Q: What does r2SCAN with HSE06 band edges give for MoN on Ge(110) (remark: this method failed a lab check: a barrier's change between two nitrides or other such compounds on Si or Ge)?
A: The electron barrier height is 0.625 eV and the hole barrier height is 0.0277 eV.

Q: What does r2SCAN+rVV10 with HSE06 band edges give for a β-MoTe2 (001)/ZnSnF6 (01-12) stack (remark: this method failed a lab check: a barrier's change between two metals on one substrate)?
A: The electron barrier height is 0.182 eV and the hole barrier height is 6.14 eV.

Q: What does r2SCAN+rVV10 with HSE06 band edges give for a Cu (110)/BaSnO3 (110) stack, coincidence cell 2 (remark: this method failed a lab check: a barrier's change between two metals on one substrate)?
A: The electron barrier height is -0.324 eV and the hole barrier height is 2.91 eV.

Q: What does r2SCAN with HSE06 band edges give for PdIn on ZnS(001) (remark: this method failed a lab check: a barrier's change between two contacts on one III–V crystal; this method failed a lab check: a barrier's change between two nitrides or other such compounds on Si or Ge)?
A: The electron barrier height is 1.48 eV and the hole barrier height is 1.88 eV.

Task: estimate the r2SCAN+rVV10 with HSE06 band edges result for the interface between Zr (0001) and CaO (001).
Answer: electron barrier height 1.18 eV

Q: What does r2SCAN+rVV10 with HSE06 band edges give for an Au (110)/GaF3 (10-14) stack (remark: this method failed a lab check: a barrier's change between two metals on one substrate)?
A: The electron barrier height is 1.90 eV and the hole barrier height is 5.86 eV.

Q: What does r2SCAN+rVV10 with HSE06 band edges give for a SrTl (110)/CaO (100) stack (remark: this method failed a lab check: a barrier's change between two metals on one substrate)?
A: The electron barrier height is 1.72 eV and the hole barrier height is 3.59 eV.

Q: What does r2SCAN+rVV10 with HSE06 band edges give for Pa-3 CuS2(100) on Fm-3m NaCl(100) (remark: this method failed a lab check: a barrier's change between two metals on one substrate)?
A: The electron barrier height is 4.11 eV and the hole barrier height is 2.57 eV.

Task: estimate the r2SCAN+rVV10 with HSE06 band edges result for a Hf (0001)/hexagonal GaN (11-20) stack, coincidence cell 4 (remark: this method failed a lab check: a barrier's change between two metals on one substrate).
Answer: electron barrier height 0.558 eV and hole barrier height 2.64 eV

Q: What does r2SCAN+rVV10 with HSE06 band edges give for a NbSi2 (10-10)/Na2S5 (110) stack (remark: this method failed a lab check: a barrier's change between two metals on one substrate)?
A: The electron barrier height is 1.34 eV and the hole barrier height is 1.44 eV.

Q: What does r2SCAN+rVV10 with HSE06 band edges give for a Be (0001)/CaS (100) stack (remark: this method failed a lab check: a barrier's change between two metals on one substrate)?
A: The electron barrier height is 1.92 eV and the hole barrier height is 1.47 eV.

Q: What does r2SCAN+rVV10 with HSE06 band edges give for a RuAl (100)/ZnGa2O4 (100) stack, coincidence cell 2 (remark: this method failed a lab check: a barrier's change between two metals on one substrate)?
A: The electron barrier height is 0.686 eV and the hole barrier height is 3.73 eV.